rhombohedral Al2PAs (R3m) (under biaxial strain of -2.4% in the (11-20) plane) was studied in PBEsol, where its static dielectric constant κ equals 11.